First-principles data

1. clean Ir(111), band of the skeletal bend at N bonded to two C and two Ir (mixed with the skeletal bend at Ir bonded to 9 Ir and N; antisymmetric Ir-N stretch of N bonded to two C and two Ir; the 2nd highest in wavenumber of 3 such; one mode per cell) at the reacting site after the step Ti(NMe2)4 → Ti(NMe2)3* + NMe2*, 1.0 nm² cell: rev-vdW-DF2 (remark: such values missed their lab check in r2SCAN+rVV10; the product may have lower forms) harm. freq. 409 cm⁻¹
2. amorphous SiO2 with 4.1 OH per nm², band of the O-H stretch of hydrogen-bonded OH bonded to Si (the higher in wavenumber of 2 such; one mode per cell) at the reacting site after the step (O)2Hf(NEtMe)2* + H2O → (O)2Hf(NEtMe)(OH)* + HNEtMe (earlier: Hf(NEtMe)4 binds at O-H and loses NEtMe as HNEtMe, then the grafted group loses NEtMe as HNEtMe to another O-H), 1.5 nm² cell: rev-vdW-DF2 (remark: such values missed their lab check in r2SCAN+rVV10; one small patch, and a learned potential made the glass; the product may have lower forms) harm. freq. 3343 cm⁻¹
3. hydroxylated monoclinic HfO2(001) (bridging OH density 7.6 nm⁻²), band of the skeletal bend at Hf bonded to six O (mixed with the Mo-O stretch of O bonded to two Hf and Mo; skeletal bend at Mo bonded to Cl and five O; one mode per cell) at the reacting site before the step O-H* + O-MoO2Cl* → (O)2MoO2* + HCl (earlier: MoO2Cl2 binds at O-H and loses Cl as HCl), 1.1 nm² cell: PBEsol (remark: such values missed their lab check in r2SCAN+rVV10; less sure, as it couples to atoms that were held) harm. freq. 616 cm⁻¹
4. β-Si3N4(0001) covered with NH2 (6.0 nm⁻²) and NH (6.0 nm⁻²), band of the Si-N stretch of NH bonded to Ru and Si (one mode per cell) at the reacting site after the step N-H* + Ru(EtCp)(dmpd) → N-Ru(EtCp)* + Hdmpd (dmpd = 2,4-dimethylpentadienyl), 1.5 nm² cell: r2SCAN+rVV10 (remark: such values missed their lab check in r2SCAN+rVV10; the product may have lower forms) harm. freq. 894 cm⁻¹
5. alpha-gallium(III) nitride, N-site S (S(N)), charge +1, C3v symmetry, local vibrational mode: the 2nd highest of 2, 2-fold degenerate, in a phonon gap: HSE06 at r2SCAN's lattice (remark: its lab check passed, but had no case like this) harm. freq. 402 cm⁻¹
6. clean Mo(110), band of the rock of CH3 bonded to N (the highest in wavenumber of 4 such; one mode per cell) at the reacting site before the step NMe2* + H* → HNMe2 (earlier: HNMe2 dissociates at a bond to H), 1.1 nm² cell: r2SCAN+rVV10 (remark: such values missed their lab check in r2SCAN+rVV10) harm. freq. 1196 cm⁻¹, harmonic frequency ω of the deuterated analog (D for H) 1062 cm⁻¹
7. Ru(0001) with hcp-site O at one-quarter-monolayer coverage in a (2×2) arrangement, band of the C-C stretch of CH bonded to two C and Ru (mixed with the bend of CH bonded to two C and Ru; the highest in wavenumber of 4 such; 2 modes per cell) at the reacting site after the step RuCp2 → Ru(C5H5)* + C5H5*, 1.0 nm² cell: rev-vdW-DF2 (remark: such values missed their lab check in r2SCAN+rVV10; another conformer than in r2SCAN+rVV10; the product may have lower forms) harmonic vibrational frequency (intensity-weighted average) 1339 cm⁻¹
8. Si(110) slab with H atoms on the remaining surface sites, band of the umbrella of CH3 bonded to Ge (one mode per cell) at the reacting site before the step CH3* + H* → CH4(g) (at two bonded surface atoms (Ge-CH3 and Ge-H)), 1.3 nm² cell: PBEsol harm. freq. 1179 cm⁻¹